Computed values

[DFT (PBE)] PbBe3O4 (P-62c, hexagonal) (remark: doubtful): hole eff. mass (directional harmonic avg.) = 2.187 m0
[r2SCAN meta-GGA] GeSi6C7 (R3m, rhombohedral), constrained to the SnSi6C7 lattice: electron effective mass m* = 0.42 m0
[DFT (PBE)] Sn4Hf3GeN8 (Pm), -0.5% biaxial strain in the (100) plane: electron effective mass m* = 0.43 m0
[DFT (PBEsol)] Ba2TiPbO6 (Amm2, orthorhombic), under biaxial strain of +3.6% in the (100) plane, other dimensions fixed: calculated lowest direct band-gap energy E_dir = 1.219 eV
[DFT (PBE)] ZrSi2O6 (C222): electron effective mass m* = 0.65 m0
[DFT (PBE)] HfZrTiN3 (P3m1, trigonal): E_form = -1.73 eV/atom
[HSE06@PBE] GeSi3O8 (C2), -2.4% uniaxial strain along [100]: calculated lowest direct band-gap energy E_dir = 6.566 eV
[HSE06@PBE] BiSbGa2Te6, 2D sheet, strained +1.5% along both in-plane axes (remark: doubtful): ionization energy = 5.32 eV
[DFT (PBEsol)] GaNbO4 (P2_1/c, monoclinic): mean distance d_avg of the 6 nearest atoms from the Ga site = 2.016 Å
[DFT (PBEsol)] ZnB4In (Pmmm, orthorhombic): cell volume per atom = 10.0 Å³/atom
[DFT (PBE)] Pb2TiSiO6 (P4/mmm): lattice parameter a = 5.395 Å, unit-cell edge length c = 3.945 Å, calculated density = 8.480 g/cc, average nearest-neighbor distance = 2.037 Å, shortest Pb nearest-neighbour distance = 2.697 Å, longest center-to-vertex distance in the Pb coordination polyhedron = 2.746 Å
[AM05] ordered Sn0.2Si0.8C (I-4, tetragonal) (remark: doubtful): electron effective mass m* = 0.31 m0
[DFT (PBE)] Ga5AlN6 (Cm, monoclinic), at 5 GPa: lattice parameter a = 11.70 Å, unit cell dimension b = 3.175 Å, unit-cell edge length c = 7.543 Å, calculated density = 5.647 g/cc, average nearest-neighbor distance = 1.928 Å, shortest Ga nearest-neighbour distance = 1.940 Å
[PBEsol+D3(BJ)] demicheleite-(Cl) (BiSCl) (Pnma, orthorhombic), uniaxial strain ∥ [010]: -4.5%: hole eff. mass (directional harmonic avg.) = 0.707 m0
[DFT (PBEsol)] La8N4S3Se3 (Pm, monoclinic), biaxial ε∥ = -0.75%, (001) plane: cell volume per atom = 24.2 Å³/atom
[HSE06@PBE] GeSi2O6 (C2, monoclinic), uniaxial strain ∥ [001]: -1%: calculated lowest direct band-gap energy E_dir = 6.678 eV
[DFT (PBE)] Mg3Mn18Sn7 (R3, rhombohedral): E_form = 0.29 eV/atom
[MACE-MPA-0 (machine-learned potential)] Fe2CoNi (P4/mmm, tetragonal) (remark: without LO-TO splitting): ω_max(Γ) = 230 1/cm
[mBJ] NaOH (R3m), +0.75% shear strain between [0001] and [11-20] (remark: doubtful): hole eff. mass (directional harmonic avg.) = 2.658 m0
[rigid-ion Morse (force field)] BaSrZr2O6 (Cmmm, orthorhombic): cell volume per atom = 14.6 Å³/atom
[MACE-MPA-0 (machine-learned potential)] KBiHf2O6 (P4/mmm, tetragonal): Hill-averaged shear modulus GH = 64.72 GPa, Hill Young's modulus EH = 171.9 GPa, C11 = 289.4 GPa, C12 = 88.77 GPa, C13 = 103.0 GPa, C33 = 341.0 GPa
[PBEsol+D3(BJ)] BaTl2 (P6_3/mmc, hexagonal) (remark: doubtful): electronic density of states near the Fermi level (within about 0.2 eV) = 0.179 states/eV per atom
[DFT (PBEsol)] Hf2ZrMoN4 (P3m1, trigonal), biaxial ε∥ = +1%, (0001) plane: cell volume per atom = 11.5 Å³/atom
[DFT (PBEsol)] InGa2P2Bi (P3m1, trigonal): cell volume per atom = 25.4 Å³/atom